Calculated properties

orthorhombic AlLaZn (Imm2) was studied in HSE12 (remark: doubtful: the average over energy may be far from the value at the Fermi level itself, and can even change the other way), where its near-Fermi-level density of states (DOS, window half-width ≈ 0.4 eV) equals 0.369 states/eV per atom.

The point defect Zn_Al (3-fold site) in monoclinic Al3Pd (P21/m) (substitution level 1/36) was studied in DFT (r2SCAN), where its near-Fermi-level density of states (DOS, window half-width ≈ 0.4 eV) equals 0.242 states/eV per atom.

Cd5SeTe4 (I-4m2) was studied in MACE-MPA-0 (machine-learned potential), where its lowest zone-centre optic mode frequency (negative when imaginary) equals 28.44 1/cm.

Within r2SCAN+SOC, the neutral point defect V_Au (13-fold site) in triclinic Al2Au8Mg (P-1) (periodic cell with 33 atoms) is found to have a near-Fermi-level density of states (DOS, window half-width ≈ 0.4 eV) of 0.251 states/eV per atom.

Within HSEsol, the point defect Pb_Ru in pyrochlore Lu2O7Ru2 (substitution level 1/8) is found to have a net magnetic moment of the simulation cell (spin only) of 14 Bohr magnetons and a maximum site-projected spin moment of 1.414 Bohr magnetons.

Within PET-OMat-S+D3(BJ) (machine-learned potential), rhombohedral I6Na2Pt (R-3) is found to have a lowest zone-centre optic mode frequency (negative when imaginary) of 38.32 1/cm.

Within vdW-DF3-opt1, the tetragonal TaTi(001) surface (P4/nmm) (film thickness 19.3 Å) is found to have a workfunction of 3.5 eV.

Within DFT (r2SCAN), Pb substituting for La (site 2 of 2) in La2W2O9 (P-1) (1 in 4) is found to have a calculated largest energy gap near the Fermi level of 2.494 eV and a calculated HOMO-LUMO gap of 0.000 eV.

the tetragonal Cr2O6Te(001) surface (P42/mnm) (film thickness 9.1 Å) was studied in hybrid DFT (HSE06) (remark: doubtful: the cell's symmetry or starting geometry may have kept it from a lower structure), where its calculated band gap E_g equals 2.9 eV.

orthorhombic Ag4CdCu6Zn (Amm2) was studied in DFT (PBEsol) (remark: doubtful: the cell and its end members may not have kept one structure), where its ΔH_mix relative to Cu3Ag2Zn (Cmmm) and Cu3Ag2Cd (Cmmm) equals 5.805 meV per atom.

The (101) surface of BaFeP (P4/nmm) (10.6 Å film) was studied in DFT (PBEsol), where its surface energy per unit area equals 1.0 J m⁻².

The point defect Bi_Ru in WC-type BRu (substitution level 1/18) was studied in optB86b-vdW (remark: doubtful: it includes the strain energy of another functional's geometry), where its ΔE_sub equals 6.5 eV.

The (001) surface of Fe2Ni (Pnma) (11.3 Å film) was studied in BEEF-vdW, where its magnetic moment equals 2.0 μB per atom.

The (100) surface of Mg2AgAlS4 (I-42m) (11.3 Å film) was studied in HSE12s, where its electron affinity (EA) equals 4.4 eV.

the tetragonal MgTi(101) surface (P4/nmm) (film thickness 8.2 Å) was studied in PBEsol+DMFT, where its maximum PM-phase persistent d-shell moment equals 0.580 Bohr magnetons, its maximum instantaneous local moment of a d shell equals 1.825 Bohr magnetons and its quasiparticle mass renormalization equals 1.330.

rhombohedral As2Ni2O8Sr (R-3) was studied in GAM, where its maximum site-projected spin moment equals 1.548 Bohr magnetons.